fluorinated (111) facet of bixbyite Y2O3 carrying 3.1 F per square nanometre, ligand transfer F* + Al(CH3)3 → CH3* + AlF(CH3)2, which hands CH3 to a top Y atom (originally bonded to 3 O and 3 F), A = 1.94 nm² per surface cell | r2SCAN+rVV10 (remark: the saddle may be that of another motion) | r(C-Y) at the TS, bond formed: 2.59 Å | r(Al-F) at the TS, bond formed: 1.74 Å | Al-C separation at the saddle point (bond broken in the reaction): 2.40 Å | F-Y separation at the saddle point (bond broken in the reaction): 4.61 Å | lower bound on the magnitude of the transition-state imaginary frequency: 34 cm⁻¹